monoclinic Li₂AlGaTe₄ (space group #7) / r2SCAN meta-GGA / calculated lowest direct bandgap: 2.233 eV
monoclinic Pb₇SnS₆Se₂ (space group #12), biaxially strained by -1.5% in the (100) plane / HSE06 hybrid DFT / calculated lowest direct bandgap: 0.582 eV / strain energy Es: 3.248 meV atom⁻¹ / average in-plane stress (tensile positive): -1.298 GPa
InGaAl5N7 (space group R3m) / HSE06 hybrid DFT / calculated lowest direct bandgap: 2.600 eV / modulus of rigidity (Hill average): 109.5 GPa / VRH Young's modulus: 277.1 GPa / elastic stiffness constant C11: 374.6 GPa / elastic stiffness constant C12: 117.2 GPa / elastic stiffness constant C13: 87.23 GPa
triclinic C₃₈H₄₀Cl₆N₆O₂S₂ (space group #2), at a pressure of 0.5 GPa / HSE06+D3(BJ) / calculated lowest direct bandgap: 1.023 eV / harmonic average of the effective mass of holes over crystal directions: 0.894 m_e